First-principles data

We ran r²SCAN+rVV10 on Mo2SSe2Te (P3m1) (P3m1 ordering, 23% unlike pairs) (remark: doubtful: it includes the strain energy of another functional's geometry) and found that its configurational energy relative to the ordered P3m1 structure containing 8% unlike pairs is -2.267 meV/atom.